DFT results

crystal, system, functional, remark, oxygen-17 quadrupolar coupling C_Q [MHz], electric field gradient asymmetry parameter
amorphous InGaZnO4 of low density (4.75 g/cm³), "O atom (bonded to 1 In and 2 Ga; 2.50 Å from the defect) at an O vacancy holding one H (charge -1; as H on metal; the missing O was bonded to 1 In, 2 Ga and 1 Zn; nearest metals Ga at 1.9 Å, Ga at 2.2 Å, In at 2.3 Å, Ga at 2.9 Å and Zn at 3.0 Å)", r²SCAN, "such values missed their lab check; a learned potential made the glass; metals trap two of the electrons, and in HSE06 such forms are almost never as stable as charge +1", 5.44, 0.40